Computed values

| crystal | space group | system | functional | remark | result |
|---|---|---|---|---|---|
| Ta3NbSn2O12 | P1, triclinic | - | GGA-PBEsol | - | formation energy -2.54 eV/atom |
| Ba3Cr2S6 | R-3c, rhombohedral | arsenic atom occupying a sulfur lattice site (As(S)), on 1 of 24 sublattice sites | r²SCAN+rVV10 | not the ground state | total spin magnetic moment of the cell 23 μB; maximum atom-resolved spin moment 2.974 μB |
| niobyl arsenate (NbAsO5) | P4/n, tetragonal | - | HSE | - | length of lattice vector a 6.609 angstrom; c-axis lattice parameter 4.125 angstrom; ρ_calc 4.568 g/cc; average nearest-neighbour interatomic distance 1.691 angstrom; minimum atomic pair distance r_min 1.670 angstrom |
| TeAsCl | P6_3mc, hexagonal | two-dimensional (2D) nanosheet, 2-layer stack | r²SCAN+D3(BJ) | doubtful | electron affinity χ 6.82 eV |